Computed values

η2-AlCu in C2/m, +2.4% biaxial strain in the (100) plane, other dimensions held; PBE; theoretical band gap 0.00 eV [experiment: unstrained AlCu (C2/m): band gap = 0 eV (metallic, no gap)]
magnesium selenate (MgSeO₄) in Cmcm, +3% (001) biaxial strain, out-of-plane dimension fixed; PBE; theoretical band gap 2.81 eV
HfSnO₄ in P4̄m2, at p = 20 GPa; GW (G₀W₀@PBE); theoretical band gap 3.51 eV
GaYN₂ in R3m; GW (G₀W₀@PBE); theoretical band gap 1.85 eV